Simulation summary

- tetragonal ordered Ge0.5Si0.5TiSb (P-4m2, No. 115): PBEsol lowest Γ-point phonon frequency excluding acoustic modes (imaginary reported as negative) 117.6 cm^-1, phonon-limited basal-plane resistivity at room temperature 15.98 μΩ cm, phonon-limited electrical resistivity ρ_c at room temperature 53.73 μΩ cm, λ_ep 0.278, electron mean free path λ (300 K) 8.563 nm
- rhombohedral ZrSc2CaO6 (R3, No. 146), at 7.5 gigapascals: r2SCAN lowest Γ-point phonon frequency excluding acoustic modes (imaginary reported as negative) 188.3 cm^-1, ε_∞ (isotropic average) 4.200, n_∞ (orientational average) 2.049, birefringence (n_e − n_o) -0.074